1. Li6MnFe(CO3)2(PO4)2 (Pm): r2SCAN+U electric field gradient (EFG) V_zz at manganese nuclei -5.72 ×10²¹ V/m², manganese electric field gradient (EFG) asymmetry parameter 0.91, unsigned quadrupole coupling constant (QCC) of Mn 45.6 MHz, highest-frequency Mn NQR line 12.3 MHz, electric field gradient (EFG) V_zz at iron nuclei 14.4 ×10²¹ V/m², iron electric field gradient (EFG) asymmetry parameter 0.42
2. Nb₃Be₃Ga₂ (Cmcm): r²SCAN electric field gradient (EFG) V_zz at gallium nuclei -5.61 ×10²¹ V/m², gallium electric field gradient (EFG) asymmetry parameter 0.71, unsigned quadrupole coupling constant (QCC) of Ga 23.2 MHz, highest-frequency Ga NQR line 12.5 MHz
3. La₃Ni₃Zn (Cmcm): r²SCAN electric field gradient (EFG) V_zz at zinc nuclei 8.60 ×10²¹ V/m², zinc electric field gradient (EFG) asymmetry parameter 0.51, unsigned quadrupole coupling constant (QCC) of Zn 25.4 MHz, highest-frequency Zn NQR line 7.28 MHz
4. Li₅Ni₃Sn₂O₁₀ (P-1): r2SCAN+U electric field gradient (EFG) V_zz at tin nuclei -5.34 ×10²¹ V/m², tin electric field gradient (EFG) asymmetry parameter 0.95
5. C₂H₁₄N₂O₆P₂ (P2₁/c): r2SCAN+rVV10 electric field gradient (EFG) V_zz at carbon nuclei 3.38 ×10²¹ V/m², carbon electric field gradient (EFG) asymmetry parameter 0.40, electric field gradient (EFG) V_zz at phosphorus nuclei 3.51 ×10²¹ V/m², phosphorus electric field gradient (EFG) asymmetry parameter 0.13, electric field gradient (EFG) V_zz at nitrogen nuclei 2.88 ×10²¹ V/m², nitrogen electric field gradient (EFG) asymmetry parameter 0.10
6. PdZn₂ (Cmcm): r²SCAN electric field gradient (EFG) V_zz at palladium nuclei 3.30 ×10²¹ V/m², palladium electric field gradient (EFG) asymmetry parameter 0.75, unsigned quadrupole coupling constant (QCC) of Pd 52.6 MHz, highest-frequency Pd NQR line 14.5 MHz
7. Bi₄Sb₂S₉ (C2/c): r2SCAN+rVV10 electric field gradient (EFG) V_zz at antimony nuclei -18.8 ×10²¹ V/m², antimony electric field gradient (EFG) asymmetry parameter 0.30, unsigned quadrupole coupling constant (QCC) of Sb 246 MHz, highest-frequency Sb NQR line 72.6 MHz
8. Ca3Ga2Sb4 (Pnnm): r2SCAN+rVV10 electric field gradient (EFG) V_zz at gallium nuclei -2.13 ×10²¹ V/m², gallium electric field gradient (EFG) asymmetry parameter 0.88, unsigned quadrupole coupling constant (QCC) of Ga 8.79 MHz, highest-frequency Ga NQR line 4.93 MHz
9. SrCaCuGe₃ (Fmmm): r²SCAN electric field gradient (EFG) V_zz at strontium nuclei 0.33 ×10²¹ V/m², strontium electric field gradient (EFG) asymmetry parameter 0.92, unsigned quadrupole coupling constant (QCC) of Sr 2.40 MHz, highest-frequency Sr NQR line 0.371 MHz, electric field gradient (EFG) V_zz at calcium nuclei -0.34 ×10²¹ V/m², calcium electric field gradient (EFG) asymmetry parameter 0.53
10. La₄AsSeS₂ (P2/m): r2SCAN+rVV10 electric field gradient (EFG) V_zz at arsenic nuclei -0.64 ×10²¹ V/m², arsenic electric field gradient (EFG) asymmetry parameter 0.91, unsigned quadrupole coupling constant (QCC) of As 4.78 MHz, highest-frequency As NQR line 2.70 MHz, electric field gradient (EFG) V_zz at selenium nuclei -1.36 ×10²¹ V/m², selenium electric field gradient (EFG) asymmetry parameter 0.60
11. TlCaCuCl₄ (P2₁/m): r2SCAN+rVV10 electric field gradient (EFG) V_zz at thallium nuclei -11.2 ×10²¹ V/m², thallium electric field gradient (EFG) asymmetry parameter 0.33, electric field gradient (EFG) V_zz at calcium nuclei 2.05 ×10²¹ V/m², calcium electric field gradient (EFG) asymmetry parameter 0.98, unsigned quadrupole coupling constant (QCC) of Ca 2.03 MHz, highest-frequency Ca NQR line 0.390 MHz
12. Ti₆MnRh₅ (Cmmm): r²SCAN electric field gradient (EFG) V_zz at manganese nuclei 0.97 ×10²¹ V/m², manganese electric field gradient (EFG) asymmetry parameter 0.47, unsigned quadrupole coupling constant (QCC) of Mn 7.72 MHz, highest-frequency Mn NQR line 2.23 MHz
13. Cs₂Sn₃Sb₂S₁₀ (P2₁/c): r2SCAN+rVV10 electric field gradient (EFG) V_zz at cesium nuclei -8.95 ×10²¹ V/m², cesium electric field gradient (EFG) asymmetry parameter 0.06, unsigned quadrupole coupling constant (QCC) of Cs 0.742 MHz, highest-frequency Cs NQR line 0.159 MHz, electric field gradient (EFG) V_zz at antimony nuclei -26.9 ×10²¹ V/m², antimony electric field gradient (EFG) asymmetry parameter 0.35
14. YMn7O12 (Im-3): r2SCAN+U electric field gradient (EFG) V_zz at yttrium nuclei 0.00 ×10²¹ V/m², electric field gradient (EFG) V_zz at oxygen nuclei -6.26 ×10²¹ V/m², oxygen electric field gradient (EFG) asymmetry parameter 0.47, unsigned quadrupole coupling constant (QCC) of O 3.88 MHz, highest-frequency O NQR line 1.12 MHz
15. Li2BaGeSe2S2 (C2): r²SCAN electric field gradient (EFG) V_zz at lithium nuclei 0.172 ×10²¹ V/m², lithium electric field gradient (EFG) asymmetry parameter 0.05, unsigned quadrupole coupling constant (QCC) of Li 0.166 MHz, highest-frequency Li NQR line 0.083 MHz, electric field gradient (EFG) V_zz at barium nuclei -2.59 ×10²¹ V/m², barium electric field gradient (EFG) asymmetry parameter 0.22
16. C₁₈H₂₄O₂ (P-1): r2SCAN+rVV10 electric field gradient (EFG) V_zz at oxygen nuclei 16.8 ×10²¹ V/m², oxygen electric field gradient (EFG) asymmetry parameter 0.65, unsigned quadrupole coupling constant (QCC) of O 10.4 MHz, highest-frequency O NQR line 2.91 MHz
17. Zr₆AgSb₂ (P-62m): r²SCAN electric field gradient (EFG) V_zz at silver nuclei 5.18 ×10²¹ V/m², silver electric field gradient (EFG) asymmetry parameter 0.00, electric field gradient (EFG) V_zz at antimony nuclei 3.75 ×10²¹ V/m², antimony electric field gradient (EFG) asymmetry parameter 0.00, unsigned quadrupole coupling constant (QCC) of Sb 49.2 MHz, highest-frequency Sb NQR line 14.8 MHz
18. GdCuIn (P-62m): r²SCAN electric field gradient (EFG) V_zz at gadolinium nuclei 3.74 ×10²¹ V/m², gadolinium electric field gradient (EFG) asymmetry parameter 0.41, unsigned quadrupole coupling constant (QCC) of Gd 115 MHz, highest-frequency Gd NQR line 59.0 MHz, electric field gradient (EFG) V_zz at indium nuclei 6.80 ×10²¹ V/m², indium electric field gradient (EFG) asymmetry parameter 0.21
19. BiSbO₃ (R-3): r2SCAN+rVV10 electric field gradient (EFG) V_zz at bismuth nuclei -42.2 ×10²¹ V/m², bismuth electric field gradient (EFG) asymmetry parameter 0.00, unsigned quadrupole coupling constant (QCC) of Bi 431 MHz, highest-frequency Bi NQR line 71.8 MHz, electric field gradient (EFG) V_zz at antimony nuclei -41.8 ×10²¹ V/m², antimony electric field gradient (EFG) asymmetry parameter 0.00
20. GdNiC₂ (Amm2): r²SCAN electric field gradient (EFG) V_zz at gadolinium nuclei 4.14 ×10²¹ V/m², gadolinium electric field gradient (EFG) asymmetry parameter 0.68, unsigned quadrupole coupling constant (QCC) of Gd 127 MHz, highest-frequency Gd NQR line 68.4 MHz, electric field gradient (EFG) V_zz at nickel nuclei 1.23 ×10²¹ V/m², nickel electric field gradient (EFG) asymmetry parameter 0.59
21. RbPbClF2 (Cmcm): r²SCAN electric field gradient (EFG) V_zz at rubidium nuclei 1.45 ×10²¹ V/m², rubidium electric field gradient (EFG) asymmetry parameter 0.82, unsigned quadrupole coupling constant (QCC) of Rb 4.66 MHz, highest-frequency Rb NQR line 2.58 MHz, electric field gradient (EFG) V_zz at lead nuclei -13.5 ×10²¹ V/m², lead electric field gradient (EFG) asymmetry parameter 0.83
22. Bi₄Si₃O₁₂ (I-43d): r²SCAN electric field gradient (EFG) V_zz at bismuth nuclei -41.3 ×10²¹ V/m², bismuth electric field gradient (EFG) asymmetry parameter 0.00, unsigned quadrupole coupling constant (QCC) of Bi 421 MHz, highest-frequency Bi NQR line 70.2 MHz, electric field gradient (EFG) V_zz at silicon nuclei 0.36 ×10²¹ V/m², silicon electric field gradient (EFG) asymmetry parameter 0.00
23. Sc3Cu4Ga2 (C2/m): r²SCAN electric field gradient (EFG) V_zz at gallium nuclei 10.8 ×10²¹ V/m², gallium electric field gradient (EFG) asymmetry parameter 0.20, unsigned quadrupole coupling constant (QCC) of Ga 44.8 MHz, highest-frequency Ga NQR line 22.6 MHz
24. Ca₄Ag₂Au (R-3m): r²SCAN electric field gradient (EFG) V_zz at silver nuclei -1.34 ×10²¹ V/m², silver electric field gradient (EFG) asymmetry parameter 0.00
25. VOF₃ (P2₁/c): r2SCAN+rVV10 electric field gradient (EFG) V_zz at vanadium nuclei -4.92 ×10²¹ V/m², vanadium electric field gradient (EFG) asymmetry parameter 0.66, unsigned quadrupole coupling constant (QCC) of V 6.18 MHz, highest-frequency V NQR line 1.26 MHz, electric field gradient (EFG) V_zz at oxygen nuclei -2.42 ×10²¹ V/m², oxygen electric field gradient (EFG) asymmetry parameter 0.37
26. CaMgAuGa (C2/m): r²SCAN electric field gradient (EFG) V_zz at calcium nuclei 2.36 ×10²¹ V/m², calcium electric field gradient (EFG) asymmetry parameter 0.42, unsigned quadrupole coupling constant (QCC) of Ca 2.33 MHz, highest-frequency Ca NQR line 0.490 MHz, electric field gradient (EFG) V_zz at magnesium nuclei 1.50 ×10²¹ V/m², magnesium electric field gradient (EFG) asymmetry parameter 1
27. Sr5SnSi2 (I4/mcm): r²SCAN electric field gradient (EFG) V_zz at tin nuclei -0.85 ×10²¹ V/m², tin electric field gradient (EFG) asymmetry parameter 0.00, electric field gradient (EFG) V_zz at silicon nuclei 3.43 ×10²¹ V/m², silicon electric field gradient (EFG) asymmetry parameter 0.13
28. HfTi2Ni2Pd2As4 (Pm): r²SCAN electric field gradient (EFG) V_zz at hafnium nuclei -6.56 ×10²¹ V/m², hafnium electric field gradient (EFG) asymmetry parameter 0.63, unsigned quadrupole coupling constant (QCC) of Hf 535 MHz, highest-frequency Hf NQR line 110 MHz
29. La5RhTe4 (I4/mmm): r2SCAN+rVV10 electric field gradient (EFG) V_zz at rhodium nuclei 24.8 ×10²¹ V/m², rhodium electric field gradient (EFG) asymmetry parameter 0.00
30. Sr₆AuAs₂N (P2₁/c): r2SCAN+rVV10 electric field gradient (EFG) V_zz at arsenic nuclei 5.52 ×10²¹ V/m², arsenic electric field gradient (EFG) asymmetry parameter 0.36, unsigned quadrupole coupling constant (QCC) of As 41.5 MHz, highest-frequency As NQR line 21.2 MHz, electric field gradient (EFG) V_zz at nitrogen nuclei -1.46 ×10²¹ V/m², nitrogen electric field gradient (EFG) asymmetry parameter 0.80
31. RbK₃Sb₂O₅ (Cm): r²SCAN electric field gradient (EFG) V_zz at rubidium nuclei 6.67 ×10²¹ V/m², rubidium electric field gradient (EFG) asymmetry parameter 0.48, unsigned quadrupole coupling constant (QCC) of Rb 21.5 MHz, highest-frequency Rb NQR line 11.2 MHz
32. AgBi₂F₈ (C2/m): r²SCAN electric field gradient (EFG) V_zz at silver nuclei -13.3 ×10²¹ V/m², silver electric field gradient (EFG) asymmetry parameter 0.34, electric field gradient (EFG) V_zz at bismuth nuclei 33.1 ×10²¹ V/m², bismuth electric field gradient (EFG) asymmetry parameter 0.62, unsigned quadrupole coupling constant (QCC) of Bi 338 MHz, highest-frequency Bi NQR line 54.4 MHz